At the HISS level, In on Hf's site in monoclinic HfO2 in P21/c (net spin 1 μB at charge 0 and 0 μB at charge -1) (remark: the same atoms are lower as another defect) shows a ΔQ in the one-dimensional configuration coordinate diagram (0/-1) of 3.45 amu^½ Å and a ΔR_max between charge states 0 and -1 of 0.18 Å.
At the DD-r²SCAN level, the vacancy–H complex (V(O)–H(i)) in InGaZnO4 in P2/m (cation-ordered structure, O site coordinated by 3 In + 1 Zn, average distance 2.12 Å, total magnetic moment 1 μB for q = +2 and 0 μB for q = +1, metastable configuration for q = +1) (remark: one charge is never the lowest (negative U); the pair isn't bound at some charges) shows a ΔQ in the one-dimensional configuration coordinate diagram (+2/+1) of 7.01 amu^½ Å and a ΔR_max between charge states +2 and +1 of 0.77 Å.
At the HISS level, Y at the Si position (YSi) in alpha-quartz SiO2 in P3_221 (total magnetic moment 2 μB for q = +1 and 1 μB for q = 0) (remark: it has rearranged away from the named sites; the same atoms are lower as another defect) shows a ΔQ in the one-dimensional configuration coordinate diagram (+1/0) of 5.52 amu^½ Å and a ΔR_max between charge states +1 and 0 of 0.43 Å.
At the DFT-HSE06 level, Mg at the Hf position (MgHf) in HfZrO4 in Pc (total magnetic moment 0 μB for q = 0 and 1 μB for q = -1) (remark: the same atoms are lower as another defect; one charge is never the lowest (negative U)) shows a ΔQ in the one-dimensional configuration coordinate diagram (0/-1) of 5.66 amu^½ Å and a ΔR_max between charge states 0 and -1 of 0.97 Å.
At the DD-r²SCAN level, a vacancy (VSi) in c-Si (total magnetic moment 1 μB for q = -1 and 0 μB for q = -2) (remark: the spin is unsure) shows a ΔQ in the one-dimensional configuration coordinate diagram (-1/-2) of 6.40 amu^½ Å and a ΔR_max between charge states -1 and -2 of 0.84 Å.
At the HISS level, C at the N position (CN) in beta-Si3N4 (at the N site with 3 Si neighbors (average distance 1.73 Å), spin moment 0 μB in the +1 charge state and 1 μB in the 0 charge state) shows a ΔQ in the one-dimensional configuration coordinate diagram (+1/0) of 3.46 amu^½ Å and a ΔR_max between charge states +1 and 0 of 0.63 Å.
At the DFT-r2SCAN level, interstitial Ga (Ga(i)) in wurtzite GaN (total magnetic moment 1 μB for q = +2 and 0 μB for q = +1) shows a ΔQ in the one-dimensional configuration coordinate diagram (+2/+1) of 6.51 amu^½ Å and a ΔR_max between charge states +2 and +1 of 0.68 Å.
According to DFT-r2SCAN, Cd on Al's site in wurtzite AlN in P63mc (net spin 1 μB at charge 0 and 0 μB at charge -1) has a ΔQ in the one-dimensional configuration coordinate diagram (0/-1) of 1.22 amu^½ Å and a ΔR_max between charge states 0 and -1 of 0.09 Å.
At the DFT-HSE06 level, interstitial Si (Si(i)) in 4H-SiC in P6_3mc (total magnetic moment 0 μB for q = +4 and 1 μB for q = +3, metastable configuration at q = +4) (remark: one charge is never the lowest (negative U); an unsure charge correction) shows a ΔQ in the one-dimensional configuration coordinate diagram (+4/+3) of 1.04 amu^½ Å and a ΔR_max between charge states +4 and +3 of 0.11 Å.
According to DFT-HSE06, O-vacancy defect near the interface of an amorphous SiO2 film on amorphous InGaZnO4 (at a depth of 0.7 Å in amorphous InGaZnO4 from interface 2, with 1 In, 1 Si and 1 Zn nearest neighbors) (remark: one site in one model; one charge is only metastable; the glass itself may hold the carrier; a lower structure may be missing; this method missed its lab check; includes rebonding) has a ΔQ = (Σ m_i ΔR_i²)^½ between charge states +2 and 0 of 15.8 amu^½ Å.
According to HISS, a C interstitial (C(i)) in α-Al2O3 in R-3c (total magnetic moment 0 μB for q = +4 and 1 μB for q = +3, metastable configuration at q = +4) (remark: the same atoms are lower as another defect; an unsure charge correction) has a ΔQ in the one-dimensional configuration coordinate diagram (+4/+3) of 1.77 amu^½ Å and a ΔR_max between charge states +4 and +3 of 0.27 Å.
According to HISS, substitutional S (SGe) in diamond-cubic Ge in Fd-3m (total magnetic moment 0 μB for q = +2 and 1 μB for q = +1) has a ΔQ in the one-dimensional configuration coordinate diagram (+2/+1) of 0.73 amu^½ Å and a ΔR_max between charge states +2 and +1 of 0.02 Å.